1. Ti2NbSn (Ama2): DFT (r2SCAN) computed energy gap 0.00 eV
2. Nb3MoSe8 (niobium molybdenum selenide) (No. 6): r2SCAN+rVV10 orbital-resolved DOS at EF for Nb 4d (eV⁻¹ per Nb atom) 0.25, orbital-resolved DOS at EF for Mo 4d (eV⁻¹ per Mo atom) 0.49, orbital-resolved DOS at EF for Se 4p (eV⁻¹ per Se atom) 0.042
3. Sr-Au-Zn-Ga compound Sr2Au4Zn2Ga (No. 139): DFT (r2SCAN) electric field gradient Vzz at Sr -0.93 ×10²¹ V/m², EFG asymmetry parameter η at the Sr site 0.00, magnitude of the Sr quadrupole coupling constant 6.89 MHz, highest NQR transition frequency for Sr 1.15 MHz, electric field gradient Vzz at Zn 0.23 ×10²¹ V/m², EFG asymmetry parameter η at the Zn site 0.00
4. Ti-Ta-Mn compound TiTaMn2 (No. 123): DFT (r2SCAN) reflectivity (450 nm) 58 %, reflectivity (550 nm) 55 %, reflectivity (633 nm) 53 %, reflectivity (650 nm) 52 %
5. GaI2SiY2 (No. 156): r2SCAN+rVV10 nearest-neighbour bond length d(Ga–Si) 2.40 Å, nearest-neighbour bond length d(Y–Ga) 2.95 Å, nearest-neighbour bond length d(Y–Si) 2.96 Å, nearest-neighbour bond length d(Y–I) 3.11 Å
6. K2NiF4-type Ba2S4Zr: r2SCAN+SOC valence-band spin splitting Δv 0.00 meV, valence-band linear Rashba/Dresselhaus spin-splitting coefficient 0.00 eV Å, CB spin splitting 0.00 meV, coefficient α of the linear-in-k spin splitting in the conduction band 0.00 eV Å
7. Rb4NaZn3F12 (Im-3m): DFT (r2SCAN) orbital-resolved DOS at EF for Zn 3d (eV⁻¹ per Zn atom) 0.70, orbital-resolved DOS at EF for F 2p (eV⁻¹ per F atom) 0.36
8. Cs2Sc2PaS6 (cesium scandium protactinium sulfide) (No. 12): r2SCAN+rVV10 shifted to the HSE06 gap index of refraction for b-polarized light (589 nm) 2.06, refractive index at 589 nm in a direction 5° from the a axis 2.11, 589 nm index of refraction with vibration direction nearly normal to (001) 2.12